Computed values

Calculations on an O atom (bonded to 4 Zn; 3.70 Å from the defect) at an O vacancy with one H 2.3 Å away (charge -1; as H on metal; the missing O was bonded to 1 In and 4 Zn; the metals nearest to the vacant site are Zn at 1.5 Å, Zn at 1.7 Å, Zn at 2.0 Å, Zn at 2.4 Å and In at 2.4 Å) in non-crystalline In-Zn oxide of metal composition In:Zn = 1:5 with r2SCAN meta-GGA (remark: not checked against measurements; a learned potential made the glass; it may ionize in a larger cell; metals trap two of the electrons, and in HSE06 such forms are almost never as stable as charge +1; without the cell's charged background, about 0.2 eV higher per unit of positive charge; with the core hole its sign may differ) yield an O 1s binding energy shift in the initial-state approximation, relative to the O mean in the pristine film of -0.10 eV and a change in the atom's initial-state O 1s binding energy on introducing the defect of -0.09 eV. Calculations on the gas-phase formation of PtH₂F₄ and HF from PtHF₅ and H₂ by protonolysis with ωB97X-D3(BJ) yield a Pt-H bond length in the first product (bond formed by the reaction) of 2.15 Å, a Mayer bond order of the first product's new platinum–hydrogen bond of 0.00, a Hirshfeld stockholder charge on the first product's platinum atom of 0.69 e, a length of the newly formed H–F bond in the second product of 0.93 Å and a MBO(H–F) for the new bond in the second product of 0.97. Calculations on the reaction Ir(CH2CHCH2)3(g) → Ir(s) + 3 CH2CCH2(g) + 3/2 H2(g) with r2SCAN+rVV10//rev-vdW-DF2 (remark: this method missed its lab check, putting depositions too far uphill) yield an electronic reaction energy ΔE_r of 3.78 eV, a ΔG_rxn (200 °C, each gas at 1 bar) of 0.56 eV, a ΔG_rxn (300 °C, each gas at 1 bar) of 0.01 eV and a ΔG_rxn (400 °C, each gas at 1 bar) of -0.55 eV. With r2SCAN meta-GGA, we obtain for an interstitial metal atom, Pd, in a-SiN:H with hydrogen concentration of 20 at.% (charge state +2, averaged over the lowest-energy site in each cell) (remark: this method missed its lab check; the glass is a bond-switching model; the guest binds to a flaw of the glass in some cells) a NN distance around Pd of 1.88 Å. Calculations on a Ga atom (bonded to 5 O and 1 H; to 5 O without the defect; 1.92 Å from the defect) at an O vacancy holding one H (charge -1; as H on metal; the missing O was bonded to 2 Ga; nearest metals Ga at 1.9 Å, Ga at 2.3 Å, Zn at 2.6 Å, Ga at 2.9 Å and Zn at 3.0 Å) in amorphous 1:4:1 indium-gallium-zinc oxide with LAK on r2SCAN geometries (remark: such values missed their lab check; a learned potential made the glass; metals trap two of the electrons, and in HSE06 such forms are almost never as stable as charge +1) yield a NQCC C_Q for Ga-71 of 29.1 MHz. With r2SCAN meta-GGA, we obtain for an In atom (with a share of the trapped electrons; neighbours O at 2.12, 2.25, 2.27 and 2.29 Å; nearest metal Ga at 2.75 Å; 1.97 Å from the defect) at an O vacancy holding one H (charge -1; as H on metal; the missing O was bonded to 2 In and 1 Ga; nearest metals Ga at 1.5 Å, In at 2.0 Å, In at 2.6 Å, In at 3.2 Å and Ga at 3.2 Å) in non-crystalline In-Ga oxide of metal composition In:Ga = 2:1 (remark: not checked against measurements; a learned potential made the glass; it may ionize in a larger cell; metals trap two of the electrons, and in HSE06 such forms are almost never as stable as charge +1; without the cell's charged background, about 0.2 eV higher per unit of positive charge; with the core hole its sign may differ) an In 1s binding energy shift in the initial-state approximation, relative to the In mean in the pristine film of 0.12 eV and a change in the atom's initial-state In 1s binding energy on introducing the defect of 0.02 eV. Calculations on an O atom (bonded to 4 In; 3.48 Å from the defect) at interstitial H (charge +1; as a hydroxyl; nearest metals In at 2.7 Å, In at 2.7 Å, In at 2.7 Å, In at 3.2 Å and In at 3.2 Å) in amorphous 10:1:1 indium-gallium-zinc oxide with HSE06 on r2SCAN geometries (remark: such values missed their lab check; a learned potential made the glass; the structure isn't a minimum in HSE06) yield a C_Q(¹⁷O) of 2.66 MHz. With HISS, we obtain for hydrogen interstitial close to the amorphous Al₂O₃/amorphous SiO₂ interface (host a-SiO₂, depth from interface 1: 4.7 Å, bonded neighbors: 1 O at q = +1, 1 Si at q = -1) (remark: one site in one model; includes a wider rearrangement of the stack; not converged with the cell's size; the same calculation in HSE06 missed its lab check) a defect level (+1/-1) above E_V of a-Al₂O₃ of 4.82 eV. With HISS, we obtain for C on Si's site next to a vacancy of N in beta-Si3N4 (P63/m) (on the N site with 3 Si neighbours at a mean 1.74 Å, net spin 1 μB at charge -2 and 0 μB at charge -3, in a metastable form at charge -2) (remark: it has rearranged away from the named sites; the same atoms are lower as another defect; from an extrapolated curve; such barriers missed their lab check, and real ones can be far lower) a ΔE_b for hole capture, q = -3 (classical, from potential energy curves along the configuration coordinate) of 1.81 eV. With r2SCAN+rVV10, we obtain for a loss peak (mostly the antisymmetric C-H stretch of CH3 bonded to Si) in the infrared difference spectrum (after less before, reacting groups only, field normal to the surface, 20 cm-1 line width) of the step O-SiMe3* + Al2Me6 → O-Al2Me5* + SiMe4 (earlier: SiMe3(NMe2) binds at O-H and loses NMe2 as HNMe2) on hydroxylated (0001) surface of α-Al₂O₃ at a bridging OH coverage of 15.3 nm⁻² (cell area 1.4 nm²) (remark: not checked against measurements; the product may have lower forms) a loss of infrared intensity per cell, expressed as that of a single line of equal height of 28 km/mol. Calculations on the surface reaction SiH₃Cl* → SiH₃* + Cl* on silicon-terminated TaSi₂(101̄2) precovered with 7.9 CH₃/nm² (surface cell area 1.53 nm²) with optB88-vdW//rev-vdW-DF2 (remark: the same calculation in rev-vdW-DF2 missed its lab check on clean surfaces' barriers; the surface itself rearranges; the layer has a lower arrangement that the search missed; the barrier may be far too high, as the path may not begin at the reactant's lowest pose; the saddle has no imaginary mode on a rigid slab; further bonds break past the saddle) yield a transition-state energy relative to the separately adsorbed products of 1.80 eV. With r2SCAN+rVV10, we obtain for a surface O atom (bonded to H and 3 Hf; 3.5 Å below the adsorbate-free surface's top heavy atom) beside reacted HCOOH (split into CHO2 (on Hf) and H (on O)) on amorphous HfO2 with 6.7 F per nm² (coverage 0.84 per nm²) (remark: one small patch, and a learned potential made the glass; the surface is metastable, as it has a lower form; other products may be lower) an oxygen–hydrogen bond length of 0.97 Å, a d_min(O–Hf) of 2.21 Å and a largest bond length d(O–Hf) of 2.33 Å. Calculations on the band of the C-H stretch of CH bonded to two C and Hf (5 modes per cell) at the reacting site before the step O-Hf(C5H5)(NMe2)(OH)* + H2O → O-Hf(C5H5)(OH)2* + HNMe2 (earlier: HfCp(NMe2)3 binds at O-H and loses NMe2 as HNMe2, then H2O replaces the grafted group's NMe2 with OH, releasing HNMe2) on hydroxylated α-cristobalite SiO₂(101) (single silanols, 4.9 OH/nm²) (cell area 1.6 nm²) with r2SCAN+rVV10 (remark: not checked against measurements) yield an IR intensity per cell from the dynamic dipole normal to the surface of 1.3 km/mol. With r2SCAN meta-GGA, we obtain for migration of the N interstitial in calcium fluoride (CaF₂) (Fm3̄m) (path: the lowest for long-range travel, charge -1) (remark: a rival form or path lies close; the supercell may bias an open shell's anisotropy; not checked against measurements) a rate of change of the diffusion barrier with equibiaxial tensile strain in the (001) plane, lowest value over orientations of -52 meV/%, a strain derivative of the migration barrier for biaxial strain in the (001) plane (tensile positive), maximum over orientations of -35 meV/%, a (∂E_m/∂ε)_min over orientations, uniaxial stress along [110], tension positive of -32 meV/% and an upper limit over orientations of the slope of hopping barrier versus tensile strain, uniaxial loading along [110] of 6 meV/%. With HSE06 hybrid DFT, we obtain for C_O defect near the interface between amorphous Al₂O₃ and the amorphous InGaZn₄O₇ beneath it (6.6 Å deep in a-InGaZn₄O₇, measured from interface 1) (remark: one site in one model; one charge is only metastable; the glass itself may hold the carrier; includes a wider rearrangement of the stack; an unsure charge correction; this method missed its lab check) a defect level (+4/+3) above E_V of a-InGaZn₄O₇ of 2.95 eV. With r2SCAN+rVV10//rev-vdW-DF2, we obtain for the reaction Rh(CH2CHCH2)(CO)2* → Rh(CH2CCH2)(CO)2* + H* on Si-terminated MnP-type RhSi(011) (axes b < a < c) precovered with 7.6 CH3 per nm² (surface cell area 1.58 nm²) (remark: the same calculation in rev-vdW-DF2 missed its lab check on clean surfaces' barriers; the layer rearranges into a higher form than its reference, and a lower one may exist; the barrier may be far too high, as the path may not begin at the reactant's lowest pose; the search may have missed a lower arrangement of the layer; the barrier may be too low, as DFT didn't follow the whole path) a forward activation barrier from the adsorbed reactant of 2.17 eV. Calculations on the reaction Mg* + F* + HCl(g) → MgCl* + HF(g) at a top Mg atom (originally bonded to 3 O and 3 F) on fluorinated MgO(111), with 13.1 F per nm² (1.22 nm² surface cell) with r2SCAN+rVV10 (remark: not checked against measurements) yield an energy of reaction for ligand uptake of 0.72 eV. Calculations on a Mg–Mg defect pair (Mg(Ga)–Mg(Ga)) in wurtzite gallium nitride (P6₃mc) (charge -1, spin 1/2, about Cs symmetry, nucleus: Ga with 4 N at 1.91 to 1.96 Å, 3.7 Å from the atom with the most spin, mean of 2 alike) with r2SCAN on HSE06 geometries yield a ⁶⁹Ga nuclear quadrupole coupling eQV_zz/h of -11.4 MHz and a spin density integrated over the atom's Voronoi cell of -0.001 electrons. Calculations on a B interstitial in Bi₃SbTe₆ (R3̄m) (atomically ordered alloy) with DD-RSH-CAM + a hydrogenic model with r2SCAN's band mass (remark: a lower state may be missing; spin-orbit coupling matters here, and is left out; this method missed its lab check) yield an ε(+/0) − E_v of 0.56 eV and an E_c − ε(+/0) of 0.00 eV. Calculations on Si solute at the Σ5(310)[001] STGB in bcc Ta (solute swapped for a Ta atom 1.0 Å from the plane of the boundary, one per 1.04 nm² of boundary area) with r2SCAN meta-GGA (remark: this method missed its lab check) yield a segregation energy relative to a substitutional site in bulk Ta (negative = favorable segregation) of -0.62 eV. Calculations on interstitial Ag in amorphous La₂O₃ (defect charge +1, E_F at mid-gap, mean over cells (lowest-energy site in each)) with HSE06 on r2SCAN geometries (remark: not checked against measurements; a learned potential made the glass; the glass settled further in some cells) yield a solution energy relative to a free Ag atom of -1.55 eV. Calculations on an O atom (bonded to 2 Ga and 1 Zn; 3.90 Å from the defect) at an O vacancy (charge 0; the missing O was bonded to 2 In, 1 Ga and 1 Zn; nearest metals Zn at 1.7 Å, In at 2.1 Å, In at 2.1 Å, Ga at 2.5 Å and In at 3.3 Å) in amorphous 1:2:1 indium-gallium-zinc oxide with LAK on r2SCAN geometries (remark: such values missed their lab check; a learned potential made the glass) yield a C_Q(¹⁷O) of 4.56 MHz. Calculations on tungsten cluster (n = 6) on a bare NiAl(110) substrate (lowest-energy geometry found, no chemical reaction with the support) with r2SCAN+rVV10 (remark: this method missed its lab check; a larger cell may hold a lower, longer shape) yield a cluster binding energy per atom vs. separated adatoms on the surface (positive = bound) of 1.87 eV, an energy per atom relative to the bulk metal of 2.27 eV, a per-atom atomisation energy of the adsorbed cluster into gas-phase atoms, leaving the clean slab of 6.08 eV, an energy to split into supported clusters of 4 and 2 atoms of 2.54 eV and an energy to split into supported clusters of 3 and 3 atoms of 2.47 eV. Calculations on a vacancy–O defect pair (V(As)–O(As)) in ZB gallium arsenide (net magnetization 1 μB (q = +1), 0 μB (q = 0), metastable geometry for q = +1) with HSE06 hybrid DFT (remark: one charge is never the lowest (negative U); from an extrapolated curve; such values missed their lab check) yield a Franck–Condon shift d_FC in charge state +1, from the geometry of charge state 0 of 0.41 eV. With RPBE//rev-vdW-DF2, we obtain for CH₃* + SiH* formation from SiHCH₃* on the (210) plane of HfSi with a terminating Si layer (unit cell edges b < c < a) a forward activation barrier from the adsorbed reactant of 1.19 eV. With PBEsol on rescaled r2SCAN geometries, we obtain for an additional F atom in a-Ir₄₅Ta₅₅ (one cell, most stable site, distances to neighboring Ta atoms 2.13, 2.22 and 2.22 Å, without ZPE correction) (remark: not checked against measurements; a site's energy may be too low, if the glass itself settled; a most stable site has a host atom moved to another place, and a lower one may have been missed; a learned potential made the glass) an energy of solution per solute atom at the most favorable site with respect to gas-phase F₂ of -2.33 eV. Calculations on one impact of a neutral 50 eV Ar atom on p(2×2)-reconstructed Si(100) (initially bare, buckled dimers) after an uptake of 13.5 F atoms nm⁻² (θ_i = 0°, aim point 0.1 Å off the centre of the largest gap between the top atoms, impact parameters 1.44 Å to F (0.5 Å below the top) and 0.89 Å to Si (3.5 Å below the top), T = 0 K, depth zero at the host's topmost atom and positive inward) with r2SCAN molecular dynamics (remark: one trajectory, not a mean) yield an E_k(projectile) at t = 0.8 fs of 50.03 eV, an E_k(projectile) at t = 5 fs of 50.00 eV, an E_k(projectile) at t = 9.2 fs of 49.72 eV, an E_k(projectile) at t = 13.4 fs of 48.64 eV, an E_k(projectile) at t = 17.7 fs of 45.27 eV and an E_k(projectile) at t = 22.2 fs of 42.09 eV. Calculations on a wurtzite-phase ZnO (0001) layer between two grounded C-terminated TiC (111) contacts (8 cation planes thick, rock-salt TiC strained to fit the film, abrupt single-domain model, at the interface that the polarization points away from) with r2SCAN+rVV10 (remark: not checked against measurements; the electrode is strained by up to 5.7%; an electrode reconstructed) yield a d_int (last cation plane of the film to first plane of the electrode) of 3.43 Å, a vertical buckling in the electrode's terminating layer at the interface of 0.00 Å, an electrode Bader charge (half nearest the interface) of 3.84 e/nm², a mean Bader charge on the outermost oxygen atoms of the film of -1.31 e and a largest outward offset of the film's O from its terminal cation layer of 0.72 Å. With DFT (PBEsol), we obtain for anatase TiO2 with 1 Dy for Ti and 1 F for O in 16 formula units (lowest arrangement found, stress-free, space group Pm, the ideal anatase cell's axes a ≤ b) (remark: the same calculation in PBEsol on the r2SCAN+rVV10 structure missed its lab check; functionals give different space groups) an optical dielectric constant ε_opt (E ∥ a) of 6.29, a b-axis optical permittivity of 6.47 and a clamped-ion dielectric constant in the c direction of 5.93. With r2SCAN meta-GGA, we obtain for an In atom (bonded to 6 O; 3.91 Å from the defect) at an O vacancy (charge +2; the missing O was bonded to 2 In, 1 Ga and 1 Zn; nearest metals In at 2.0 Å, Ga at 2.1 Å, In at 2.6 Å, Zn at 2.8 Å and Zn at 3.2 Å) in amorphous 3:1:2 indium-gallium-zinc oxide (remark: such values missed their lab check, which had only other elements; a learned potential made the glass; includes a lasting rearrangement of the glass) a nuclear quadrupole interaction constant C_Q(¹¹⁵In) of 119 MHz and a quadrupole asymmetry parameter η of 0.61. Calculations on substitutional As on the Ga site in indium gallium zinc oxide (ZnInGaO₄) (R3m) (ordered host, 1×10²⁰ defects per cm³ in charge state 0) with PBEsol (partly with r2SCAN force constants) + T-matrix and Boltzmann transport (remark: the same calculation in r2SCAN missed its lab check; the real, disordered material conducts heat much less well) yield a c-axis lattice thermal conductivity κ_L at 300 K of 13.6 W/(m·K). Calculations on a 2-atom Re cluster on monolayer WS2 (unreacted with the surface) with r2SCAN+rVV10 (remark: this method missed its lab check; rests on an intact structure that is metastable against reacting with the surface) yield an energy of the non-flat (heaped or upright) geometry referenced to the flat-lying geometry of -0.74 eV.